compound; symmetry; case; functional; remark; result
rhombohedral ZrMnO₃; R3̄; -; PBEsol; doubtful; harmonic average of the effective mass of holes over crystal directions 3.573 mₑ
rhombohedral GaInP₂; R3m; +2% biaxial strain in the (0001) plane; PBE; -; "harmonic average of the effective mass of holes over crystal directions 0.217 mₑ; energy relative to the unstrained structure 7.905 meV atom⁻¹; half-trace of the in-plane stress tensor (compression negative) 2.670 GPa"
famatinite-type AlGa₃As₄; -; +2% uniaxial strain along [100]; SCAN; -; harmonic average of the effective mass of holes over crystal directions 0.132 mₑ
rock-salt BaO; -; at 1 GPa; revTPSS; -; harmonic average of the effective mass of holes over crystal directions 1.022 mₑ
monoclinic AlB₅P₆; Cm; -; PBE; doubtful: the gap is so narrow that the bands may be inverted; harmonic average of the effective mass of holes over crystal directions 0.391 mₑ
Ga2AlBAs4; Pmm2; -; r²SCAN+D3(BJ); doubtful; harmonic average of the effective mass of holes over crystal directions 0.807 mₑ
tetragonal GeSiO₄; P4̄2₁m; at 2.5 GPa; PBEsol; -; harmonic average of the effective mass of holes over crystal directions 1.263 mₑ
tetragonal AlGa₂P₂Sb; I4̄m2; -; SCAN; -; harmonic average of the effective mass of holes over crystal directions 0.170 mₑ
triclinic TiGeSi₂N₄O₂; P1; +2% uniaxial strain along [010], other dimensions held; PBEsol; -; "harmonic average of the effective mass of holes over crystal directions 2.433 mₑ; energy relative to the unstrained structure 2.736 meV atom⁻¹; uniaxial stress σ (positive in tension) 3.764 GPa"
GaAlBP3; C2221; -; PBE; -; harmonic average of the effective mass of holes over crystal directions 0.315 mₑ
γ-Y₂Si₂O₇; P2₁/c; -1.5% biaxial strain in the (001) plane; PBEsol; -; "harmonic average of the effective mass of holes over crystal directions 2.094 mₑ; energy relative to the unstrained structure 4.276 meV atom⁻¹; half-trace of the in-plane stress tensor (compression negative) -3.533 GPa"
trigonal Ga₂YLaO₆; P3̄m1; -; PBE; doubtful; harmonic average of the effective mass of holes over crystal directions 1.963 mₑ
tetragonal Ti₂LaKO₆; P4/mmm; +2.4% shear strain between [100] and [001]; TPSS; doubtful; harmonic average of the effective mass of holes over crystal directions 1.359 mₑ
trigonal GaInN₂; P3m1; -1.5% uniaxial strain along [1-100]; PBEsol; doubtful: the gap is so narrow that the bands may be inverted; harmonic average of the effective mass of holes over crystal directions 0.130 mₑ
tetragonal SnSi₄Ge₅; I4̄; -0.8% uniaxial strain along [001]; GLLB-SC; -; harmonic average of the effective mass of holes over crystal directions 0.184 mₑ
trigonal Ga₃PAs₂; P3m1; -; PBEsol; -; "harmonic average of the effective mass of holes over crystal directions 0.115 mₑ; modulus of rigidity (Hill average) 46.36 GPa; E_VRH 115.1 GPa; elastic modulus C11 143.6 GPa; elastic modulus C12 43.33 GPa"
tetragonal MgLiRbF₄; P4/mmm; at 8 GPa; LDA; -; harmonic average of the effective mass of holes over crystal directions 2.132 mₑ
cubic SnK₄S₄; P4̄3m; -; PBEsol+D3(BJ); doubtful; harmonic average of the effective mass of holes over crystal directions 3.285 mₑ
tetragonal Ca₄PSbO; I4mm; +1.6% biaxial strain in the (001) plane; PBE+D3(BJ); -; "harmonic average of the effective mass of holes over crystal directions 0.323 mₑ; energy relative to the unstrained structure 4.811 meV atom⁻¹; half-trace of the in-plane stress tensor (compression negative) 1.989 GPa"
trigonal Zr₄S₇Se; P3m1; -; PBEsol; doubtful: the gap is so narrow that the bands may be inverted; harmonic average of the effective mass of holes over crystal directions 0.291 mₑ
tetragonal AgScRb₂Cl₆; P4/mmm; +1% uniaxial strain along [110]; PBE; -; harmonic average of the effective mass of holes over crystal directions 0.813 mₑ
monoclinic Cd₄TeSeS₂; Cm; -; PBEsol; -; harmonic average of the effective mass of holes over crystal directions 0.192 mₑ
Cs3NbO8; I-42m; -; PBEsol; doubtful; harmonic average of the effective mass of holes over crystal directions 4.576 mₑ
tetragonal ZrOSe; P4̄m2; on the lattice of ZrOS; PBE; doubtful: it relaxed to a cell whose proportions differ from the given one's by over 8%; harmonic average of the effective mass of holes over crystal directions 0.510 mₑ
monoclinic ZrHfO₄; Pc; -; PBEsol; doubtful; harmonic average of the effective mass of holes over crystal directions 2.598 mₑ
cubic YGe₂TaO₆; Fm3̄m; -; vdW-DF-C09; doubtful; harmonic average of the effective mass of holes over crystal directions 1.712 mₑ
rhombohedral Ga₃AlO₆; R3; -; PBEsol; -; harmonic average of the effective mass of holes over crystal directions 1.474 mₑ
hexagonal GeO₂; -; +1.5% uniaxial strain along [1-100]; PBEsol; doubtful; harmonic average of the effective mass of holes over crystal directions 5.902 mₑ
rhombohedral Al₆TeO₁₂; R3̄; -; LDA; -; harmonic average of the effective mass of holes over crystal directions 1.112 mₑ
orthorhombic Sn₂SiGeO₈; Immm; +1% biaxial strain in the (001) plane; r2SCAN; -; harmonic average of the effective mass of holes over crystal directions 1.435 mₑ
W2S3Se; -; sheet, +3% uniaxial strain along a shortest lattice vector; LDA; doubtful; harmonic average of the effective mass of holes over crystal directions 0.413 mₑ
hexagonal Mo₃WTe₈; P6̄m2; -; LDA; doubtful; harmonic average of the effective mass of holes over crystal directions 1.565 mₑ